Calculated properties

When VMoSi4 in Cmme is calculated with DFT (PBEsol) (remark: doubtful), the shear modulus (Hill average) is 157.0 GPa, the Poisson's ratio (Hill average) is 0.192, the longitudinal speed of sound in a polycrystal is 8.606 km/s, the transverse speed of sound in a polycrystal is 5.315 km/s and the elastic Debye temperature is 744.0 K.

We ran PET-OMat-S (machine-learned potential) on Ba8CuGa2 in C2/m and found that its shear modulus (Hill average) is 6.98 GPa, its Young's modulus (Hill average) is 17.78 GPa and its Poisson's ratio (Hill average) is 0.273.

When Ba3EuH4Cl4 in I4mm is calculated with DFT (r2SCAN), the shear modulus (Hill average) is 20.16 GPa, the Young's modulus (Hill average) is 51.19 GPa, the highest zone-centre vibration of the computed cell is 916.2 cm⁻¹, the largest spin moment on one atom is 6.836 μB, the energy of mixing from EuHCl and BaHCl in the P4/nmm structure is 14.52 meV/atom and the Poisson's ratio (Hill average) is 0.270.

We ran MACE-MPA-0+D3(BJ) (machine-learned potential) on Zr4N4BrClI2 in Fmm2 and found that its shear modulus (Hill average) is 26.32 GPa, its Young's modulus (Hill average) is 66.24 GPa, its highest zone-centre vibration of the computed cell is 735.6 cm⁻¹, its energy of mixing from Zr2N2BrI and Zr2N2ClI in the Pmm2 structure is -1.449 meV/atom and its Poisson's ratio (Hill average) is 0.258.

We ran MACE-MPA-0 (machine-learned potential) on AlB2-type tungsten diboride and found that its shear modulus (Hill average) is 140.0 GPa, its Young's modulus (Hill average) is 355.9 GPa, its elastic constant C11 is 544.2 GPa, its elastic constant C12 is 133.9 GPa, its elastic constant C13 is 143.0 GPa and its elastic constant C33 is 419.3 GPa.

When Co5PdCu2O2 in I4/mmm is calculated with SevenNet-0 (machine-learned potential) (remark: doubtful: it relaxed to a cell whose proportions differ from the given one's by over 8%), the shear modulus (Hill average) is 151.1 GPa, the Young's modulus (Hill average) is 416.0 GPa, the highest zone-centre vibration of the computed cell is 1072 cm⁻¹, the energy of mixing from Pd3CuO and Co3CuO in the Pm-3m structure is -129.1 meV/atom, the Poisson's ratio (Hill average) is 0.376 and the longitudinal speed of sound in a polycrystal is 9.019 km/s.

When Si2Ge3C3 in Cm is calculated with GFN1-xTB (tight binding), the shear modulus (Hill average) is 75.07 GPa, the Young's modulus (Hill average) is 189.6 GPa, the Poisson's ratio (Hill average) is 0.263, the Vickers hardness (empirical estimate) is 11.34 GPa, the longitudinal speed of sound in a polycrystal is 7.278 km/s and the transverse speed of sound in a polycrystal is 4.128 km/s.

When Ba3SrCu2As2O2 in Pm is calculated with MACE-MPA-0 (machine-learned potential), the shear modulus (Hill average) is 27.65 GPa, the Young's modulus (Hill average) is 69.99 GPa, the highest zone-centre vibration of the computed cell is 374.6 cm⁻¹, the energy of mixing from Ba2CuAsO and Sr2CuAsO in the P21/m structure is 16.98 meV/atom, the Poisson's ratio (Hill average) is 0.266 and the longitudinal speed of sound in a polycrystal is 3.930 km/s.